Calculated properties

DFT-PBE gives CuPt-ordered In₂PAs(112̄0) surface in R3m (d_slab = 4.2 Å) an ionization energy of 5.16 eV.

DFT (r2SCAN) predicts that a two-dimensional structure of monoclinic W₂Se₃S in Cm (1-layer) (remark: doubtful) has an ionization energy of 5.25 eV.